Simulation summary

## diamond cubic Si (space group Fd-3m), N on Si's site next to a vacancy of Si, charge 0, Cs symmetry
DFT (r2SCAN) results
N–Si separation averaged over 3 neighbours of the defect's nitrogen atom (64-site supercell, single-k-point sampling): 1.841 angstrom
total magnetic moment (spin contribution): 1 μB